{"formula": "a-In–Ga–Zn–O with cation ratio In:Ga:Zn = 5:1:3", "case": "O atom (bonded to 2 In and 1 Zn; 3.04 Å from the defect) at interstitial H (charge -1; as a hydroxyl; nearest metals Zn at 2.4 Å, Zn at 2.5 Å, In at 2.7 Å, In at 3.0 Å and Zn at 3.1 Å)", "xc": "LAK on r2SCAN geometries", "remark": "such values missed their lab check; a learned potential made the glass; it may ionize in a larger cell; metals trap two of the electrons, and in HSE06 such forms are almost never as stable as charge +1", "¹⁷O quadrupole coupling C_Q (eQV_zz/h) [MHz]": 3.80}
{"formula": "a-In–Ga–Zn–O with cation ratio In:Ga:Zn = 2:1:3", "case": "O atom (bonded to 1 In, 1 Ga and 1 Zn; 3.98 Å from the defect) at interstitial H (charge +1; as a hydroxyl; nearest metals Zn at 2.4 Å, In at 2.7 Å, In at 2.7 Å, Zn at 2.9 Å and Zn at 3.0 Å)", "xc": "HSE06 on r2SCAN geometries", "remark": "such values missed their lab check; a learned potential made the glass", "¹⁷O quadrupole coupling C_Q (eQV_zz/h) [MHz]": 4.90}